DFT results

ωB97M-V without VV10//ωB97X-D3(BJ) predicts that gaseous TiF4(OH2) (name: aquatetrafluorotitanium) (remark: not checked against measurements) has an average static electronic dipole polarizability of 6.26 Å3.
r2SCAN+rVV10 predicts that the reaction Ru(EtCp)2 → C14H17Ru* + H* (by C-H scission; Ru(EtCp)2 = bis(ethylcyclopentadienyl)ruthenium) at a full inhibitor layer of hexamethyldisilazane (bound by SiMe3(NHSiMe3) → Si2C6H18N* + ½ H2; 1.9 per nm²), less one molecule per cell, on clean Ru(0001) (1.57 nm² periodic slab model) (remark: other bonds change too) has a C–H distance of the forming or breaking bond in the activated complex of 1.48 Å, a H–Ru distance of the forming or breaking bond in the activated complex of 1.72 Å and a C–Ru distance of the forming or breaking bond in the activated complex of 2.17 Å.
ωB97M-V//ωB97X-D3(BJ) gives Br⁺ elimination from InBr3⁺ in vacuum to yield InBr2 (remark: not checked against measurements) a dissociation energy D_0 of 4.63 eV.
scalar-relativistic PBE0 predicts that the aluminum–niobium neutral-atom pair in isolation (lowest-lying state found, measured from the free-atom dissociation limit) (remark: not checked against measurements) has an E_int at R = 0.5 Å of 1060.6 eV, an E_int at R = 0.6 Å of 591.0 eV, an E_int at R = 0.7 Å of 357.9 eV, an E_int at R = 0.8 Å of 232.2 eV, an E_int at R = 0.9 Å of 155.7 eV and an E_int at R = 1 Å of 104.4 eV.
ωB97M-V//ωB97X-D3(BJ) predicts that gaseous Mo(iPrCp)H2 (name: dihydrido(isopropylcyclopentadienyl)molybdenum) (remark: a ground state's spin is unsure) has an energy change on structural relaxation of the anion after vertical electron attachment of -0.26 eV.
ωB97M-V/SMD//B3LYP-D4 predicts that the aqueous cleavage of the Si-N bond of Si(OH)3-N(SiH3)2 (a cluster model of silicon nitride) by H2SO4 (3 further explicit waters, etchant at 1 mol/L, its parts already together, associative path) (remark: this method missed its lab check; the change with temperature is unreliable; ωB97M-V's Si-N barriers are far below those from measured etch rates) has a Gibbs energy of activation at 80 °C taken as the largest increase from the reactants or any preceding minimum of 53.1 kJ/mol, a log10(k_Eyring/s⁻¹) per bond at 80 °C with 1 mol/L pre-associated etchant of 5.0, a Gibbs energy of activation at 160 °C taken as the largest increase from the reactants or any preceding minimum of 69.4 kJ/mol and a log10(k_Eyring/s⁻¹) per bond at 160 °C with 1 mol/L pre-associated etchant of 4.6.
harmonic transition-state theory on optB88-vdW//rev-vdW-DF2 predicts that the reaction SiCl* → Cl* + Si* on Si-terminated HfSi(210) (axes b < c < a) (remark: the same calculation in rev-vdW-DF2 missed its lab check on barriers) has a log10(kf/s⁻¹) at 200 °C of 11.0, a log10(kf/s⁻¹) at 300 °C of 11.3, a log10(kf/s⁻¹) at 400 °C of 11.6 and a log10 of the backward rate constant in site⁻¹ s⁻¹ at 300 °C and unit coverages of 6.9.
CCSD(T)//ωB97X-D3(BJ) gives the gas-phase dissociative ionization e⁻ + ReO3(OMe) → ReO2(OMe) + O⁺ + 2 e⁻ (remark: not checked against measurements; some of this molecule's thresholds have a large triples correction) a 0 K thermochemical limit for the reaction of 19.33 eV.
r2SCAN molecular dynamics predicts that the C knock-on in C [Fd-3m] (individual trajectory, 184-atom cell, T = 0 K, struck atom bound to 4 C atoms and given 35.7 eV of kinetic energy, directed about 3° from [111] and 3° from the direction of a bonding partner, C atom 1.5 Å forward along the recoil axis at a lateral offset of 0.1 Å) has a kinetic energy of the primary knock-on atom at 23.73 fs of 1.91 eV, a kinetic energy of the primary knock-on atom at 35.57 fs of 1.25 eV, a kinetic energy of the primary knock-on atom at 54.54 fs of 0.26 eV, a kinetic energy of the primary knock-on atom at 81.93 fs of 0.27 eV and a kinetic energy of the primary knock-on atom at 121.56 fs of 0.04 eV.
HSE06-D3//r2SCAN+rVV10 predicts that HF adsorbed on low-cristobalite SiO2(101) with a surface OCH3 density of 4.9 nm⁻² (molecular adsorption, coverage 0.61 nm⁻²) (remark: not checked against measurements) has an Ead (negative values indicate attraction to the surface) of -0.48 eV.
HSE06 gives F_{O}–C_{O} in monoclinic Ga2O3 (charge 0, spin 1/2, on the O site with 3 Ga at a mean 1.91 Å and the O site with 3 Ga at a mean 1.87 Å, about C1 symmetry, nucleus: C with 3 Ga at 1.87 to 1.89 Å, part of the defect and with the most spin) (remark: this charge is never the stable one) a smallest-magnitude principal value of the ¹³C hyperfine tensor of 8.70 MHz, an A(¹³C) principal value (second largest in magnitude) of 9.28 MHz, a largest-magnitude principal component of the carbon-13 HFC tensor of 220 MHz and a core-polarization contribution to the ¹³C isotropic hyperfine coupling constant of -82.3 MHz.
PBE0-D3(BJ) gives gaseous SnMe3(NEt2) a central-atom-to-ligand Sn-C distance of 2.143 Å, a central-atom-to-ligand Sn-N distance of 2.054 Å, an intrinsic atomic orbital (IAO) charge of the central Sn atom of 1.25 e and a net atomic charge of the central tin atom by Bader partitioning of 1.74 e.
LC-ωPBE-D3(BJ)/SMD//B3LYP-D4 gives the oxidative attack of H2O2 on the Si–Ge bond of the SiH2(OH)–Ge(GeH3)3 cluster model of SiGe in water (extra explicit H2O: 3, etchant: 1 mol/L, reaction type: multistep oxidation) (remark: this method missed its lab check; ωB97M-V's barriers for Ge and SiGe are far above those from measured etch rates) a Gibbs energy of activation at 25 °C taken as the largest increase from the reactants or any preceding minimum of 105.5 kJ/mol and a per-bond log10 TST rate (rate in s⁻¹) for 1 M etchant at T = 25 °C of -5.7.
RPBE//rev-vdW-DF2 predicts that the surface reaction NHN_ads → N2_ads + H_ads on single-crystal Mo(321) (remark: not checked against measurements) has a ΔrE for separately adsorbed species of -0.96 eV.
rev-vdW-DF2 gives AlH2(N(CH3)3)* on mixed Al/Sc-terminated Al3Sc(111) a Bader charge on the adsorbate (net) of -0.07 e, a work function shift on adsorption at 1 adsorbate per 1.16 nm² of -1.16 eV and a highest harmonic vibrational frequency of the adsorbate of 3048 cm^-1.
r2SCAN+rVV10 gives Ti(OiPr)4 adsorbed on hydroxylated monoclinic ZrO2(-111), with 4.5 bridging OH per nm² (molecular adsorption, coverage 0.56 nm⁻²) (remark: a bond of the surface opens) a surface distortion energy of 1.32 eV, an adsorbate deformation energy of 2.40 eV, an interaction energy of the deformed adsorbate and surface of -6.91 eV and an adsorption energy contribution from nonlocal vdW correlation of -1.10 eV.
BEEF-vdW on rescaled rev-vdW-DF2 geometries predicts that a single S_Si defect 1.9 Å beneath the Si-terminated NbSi2(10-12) surface (remark: the same calculation in rev-vdW-DF2 missed its lab check on pure metals) has a S_Si defect formation energy with chemical potentials from gas-phase H2S minus H2 for S and the elemental solid for Si of 0.24 eV and a ΔE_seg (this site minus the equivalent site at 4.1 Å depth) of -0.33 eV.
r2SCAN+rVV10 predicts that (001)-oriented polar orthorhombic Hf0.5Zr0.5O2 (space group Pca2_1) between short-circuited titanium-terminated TiN(111) electrodes (10 cation planes thick, ordered alloy, rock-salt TiN strained to fit the film, abrupt single-domain model, polarization counted from cubic fluorite, at the interface that the polarization points away from) (remark: not checked against measurements; the film became distorted at an interface) has a number of contacts from film O to electrode Ti, normalized by interface area of 22.7 per nm², a minimum d(O–Ti) across the interface (film O, electrode Ti) of 2.08 Å, an average O–Ti contact length (O in the film, Ti in the electrode) of 2.16 Å, a number of contacts from film Zr to electrode Ti, normalized by interface area of 13.9 per nm², a minimum d(Zr–Ti) across the interface (film Zr, electrode Ti) of 2.90 Å and an average Zr–Ti contact length (Zr in the film, Ti in the electrode) of 3.47 Å.
transition-state theory on r2SCAN+rVV10 predicts that the reaction N-H* + WOCl4 → N-WOCl3* + HCl on amorphous Si3N4 with 4.3 NH2 and 4.3 NH per nm² (1.16 nm² cell, gas at 10 Pa) (remark: this method missed its lab check on sticking probabilities; its edge-sharing tetrahedra may be unusually reactive; one patch of a glass that a learned potential made; the saddle may be that of another motion; the slab has a lower form) has a log10 of the reverse rate constant in s⁻¹ at 250 °C of 12.3 and a log10 of the probability of reaction per gas-surface collision at 250 °C of 0.0.
optB88-vdW//rev-vdW-DF2 gives the reaction Co(cyclo[C(CHCH3)CHCHCHCH])(EtCp)* → Co(EtCp)* + cyclo[C(CHCH3)CHCHCHCH]* on Co(0001) (remark: this method puts whole depositions too far uphill) a ΔrE for separately adsorbed species of -0.96 eV.
transition-state theory with Eckart tunneling on ωB97M-V//ωB97X-D3(BJ) predicts that the protonolysis reaction RhCl(PF3)2(g) + HCOOH(g) → Rh(HCOO)(PF3)2(g) + HCl(g) (remark: this method missed its lab check on rates; overstated, as the saddle lies below the reactants) has a log10(k∞/k_coll) at 100 °C of -1.8, a log10(k∞/k_coll) at 200 °C of -2.6, a log10(k∞/k_coll) at 300 °C of -3.2 and a log10(k∞/k_coll) at 400 °C of -3.5.
r2SCAN+rVV10 predicts that the reaction Si-O + NH3 → Si-NH2 + H-O of one molecule with one Si-O bond in P-doped silica glass (PSG, atomic P/Si = 1/8, Si32P4O74 supercell) (at one 1.63 Å bond picked for a low transition state and for a low product, with the attacked Si bonded to 4 O, and the leaving O to 1 P and 1 Si at an angle of 155° to the bond, with the molecule beside it, before it reacts) (remark: the glass is a bond-switching model) has a partial charge of the attacked silicon from Bader analysis of 3.25 e, a Bader charge of the leaving oxygen of -1.58 e, a Bader charge q of the N from the incoming molecule of -1.38 e and a transferred-H Bader charge of 0.48 e.
RPBE on r2SCAN+rVV10 geometries predicts that a T-phase (P4mm) BaTiO3 (001) layer between two grounded V (001) contacts (thickness 17 cation planes, terminated by TiO2, body-centered cubic vanadium strained to match the ferroelectric, abrupt junctions, single-domain state) (remark: the same calculation in HSE06 missed its lab check; the electrode is strained by up to 5.9%; carriers spilled into the film in r2SCAN+rVV10, so barriers and fields reflect a pinned band edge, not the interface) has an electron SBH at the interface on the tail side of the polarization vector of 0.01 eV, an electron barrier height for polarization directed toward the interface of -0.20 eV, a Schottky barrier for holes ΦBp (P away from the contact) of 1.89 eV and a p-type SBH (polarization into the interface) of 2.10 eV.
ωB97M-V//ωB97X-D3(BJ) gives gaseous Ni(dmap)2 (name: bis(1-dimethylamino-2-propoxo)nickel) (remark: not checked against measurements) an ionization energy without geometry relaxation of 6.66 eV, an adiabatic ionisation energy of 6.40 eV, an adiabatic electron affinity Eea of 0.16 eV and a vertical detachment energy of the anion of 0.58 eV.